Simulation summary

Calculations on orthorhombic GeSi2O6 (space group C222, no. 21) (+1.6% strain along the [001] axis, no transverse cell relaxation) with GGA-PBE (remark: doubtful: the differences between the cells may be largely numerical noise or rounding) yield an average electron effective mass of 0.54 m₀. With r²SCAN, we obtain for SnGeN2 (space group Ima2) (+1% biaxial strain in the (001) plane) an average electron effective mass of 0.26 m₀. Calculations on monoclinic ordered Mo0.5W0.5Te2 (space group C2/m, no. 12) with rev-vdW-DF2 (remark: doubtful: the k-points may have missed a band edge, or a crossing of bands) yield an average electron effective mass of 0.47 m₀. Calculations on hexagonal ordered Ge1.5Si1.5N4 (space group P-6, no. 174) (ε_[0001] = +1%, uniaxial) with PBE+D3(BJ) yield an average electron effective mass of 0.40 m₀. With r²SCAN, we obtain for MgZnSc4O8 (space group F-43m) (+2.4% uniaxial strain along [001], other dimensions held) an average electron effective mass of 0.58 m₀. With r²SCAN, we obtain for monoclinic YIn2N3 (space group C2/c, no. 15) an average electron effective mass of 0.16 m₀. Calculations on tetragonal ordered Sn0.2Si0.8C (space group I-4m2, no. 119) (+3.6% [100]/[001] shear strain) with GFN1-xTB (tight binding) yield an average electron effective mass of 0.45 m₀. With rVV10, we obtain for triclinic Sn4Ge4Te9S3 (space group P1, no. 1) (-4.5% strain along the [100] axis, no transverse cell relaxation) (remark: doubtful: the gap is so narrow that the bands may be inverted) an average electron effective mass of 0.19 m₀. Calculations on tetragonal Cu2GaAlSe4 (space group I-4, no. 82) (ε_[100] = -1.5%, uniaxial) with GGA-PBE yield an average electron effective mass of 0.08 m₀. With LDA, we obtain for monoclinic PbMgSe2 (space group Cm, no. 8) (remark: doubtful: the gap is so narrow that the bands may be inverted) an average electron effective mass of 0.38 m₀. Calculations on rhombohedral Ca3BN2Br3 (space group R32, no. 155) ((0001)-plane biaxial strain: +3%) with r²SCAN yield an average electron effective mass of 0.40 m₀. With GGA-PBEsol, we obtain for LaScAl2O6 (space group R32) an average electron effective mass of 2.06 m₀. Calculations on orthorhombic TiTeO4 (space group Cmmm, no. 65) with GGA-PBE yield an average electron effective mass of 0.43 m₀. Calculations on 3R-InCuO2 (1.5 GPa) with AM05 yield an average electron effective mass of 0.45 m₀. Calculations on orthorhombic lanthanum orthotantalate with LDA yield an average electron effective mass of 1.18 m₀. Calculations on Ga3Sc2AlPN5 (space group P3) (+1.5% biaxial strain in the (11-20) plane) with LDA yield an average electron effective mass of 0.87 m₀. With mBJ, we obtain for tetragonal lead zirconate titanate 50/50 (Pb2ZrTiO6) (space group P4/mmm, no. 123) (remark: doubtful) an average electron effective mass of 1.05 m₀. With GGA-PBE, we obtain for monoclinic hafnium(IV) silicate (HfSiO4) (space group C2, no. 5) (at the lattice parameters of TiSiO4) an average electron effective mass of 0.63 m₀. With r²SCAN, we obtain for tetragonal potassium hexabromotellurate(IV) an average electron effective mass of 0.63 m₀. Calculations on monoclinic ScInO3 (space group C2/m, no. 12) with optB86b-vdW yield an average electron effective mass of 0.43 m₀. With rVV10, we obtain for a two-dimensional (2D) nanosheet of ordered SnSe0.25S1.75 an average electron effective mass of 0.39 m₀. Calculations on GaAlP2 (space group R3m) with GGA-PBE yield an average electron effective mass of 0.38 m₀. With GGA-PBE, we obtain for orthorhombic yttrium orthoniobate (YNbO4) (space group Pmc2_1, no. 26) an average electron effective mass of 2.96 m₀. Calculations on a two-dimensional (2D) nanosheet of SnSSe with LDA (VWN) yield an average electron effective mass of 0.33 m₀.